Simulation summary

WC gives trigonal InGa2P3 (P3m1) a computed largest eigenvalue gap in the neighborhood of the Fermi level of 0.896 eV and a computed occupied-unoccupied gap of 0.896 eV. rev-vdW-DF2 gives As substituting for S (site 4 of 4) in trigonal HfSnS4 (P3m1) (6.25% As) an a-axis length of 3.642 Å, a length of lattice vector c of 11.95 Å, a mean dopant–neighbour distance over the 3 closest atoms of 2.735 Å and a change in average atomic volume of 0.827 %. GGA-PBEsol predicts that MnP-type PtGe (001) (6.1 Å film) has a WF of 4.67 eV. PET-OMat-S (machine-learned potential) predicts that Fe substituting for Cr (7-fold site) in Cr5Te8 (C2/m) (1 in 10) has a ΔE_sub of 0.62 eV.